DFT results

Q: What does DFT-r2SCAN give for tetragonal Cu₉PtPd₂ (space group P4/mmm, No. 123) (remark: metallic, and in good metals electrons carry most of the heat)?
A: The Pugh's ratio B/G is 3.17, the P-wave velocity V_P is 4.78 km/s, the speed of sound (transverse waves) is 2.25 km/s, the average elastic wave velocity v_m is 2.54 km/s, the characteristic Debye temperature Θ is 326 K and the minimum lattice thermal conductivity is 0.96 W m-1 K-1.